Cr5 Fe3 Mn3 Si5 in R3m, rhombohedral, +1.5% biaxial strain in the (0001) plane by GGA-PBEsol (remark: doubtful) -> largest spin moment on one atom 2.184 μB, energy relative to the unstrained cell 5.832 meV/atom, mean in-plane stress, positive in tension 5.702 GPa
La1 Mo1 O4 in I4_1/a, tetragonal by HSE -> largest spin moment on one atom 0.779 μB